Calculated properties

r²SCAN+rVV10 gives SrLa2Te3 (P-3m1) a modulus of rigidity (G) of 25.0 GPa, a Young's modulus (Y) of 64.4 GPa, a lateral contraction ratio ν of 0.29, a calculated density of 5.96 g cm⁻³, a bulk modulus of 50.2 GPa and a universal anisotropy index A^U of 3.1.
r²SCAN+rVV10 gives Zn3BeTe4 (P-43m) a modulus of rigidity (G) of 28.4 GPa, a Young's modulus (Y) of 72.6 GPa, a lateral contraction ratio ν of 0.28, a calculated density of 5.58 g cm⁻³, a bulk modulus of 54.1 GPa and a universal anisotropy index A^U of 0.59.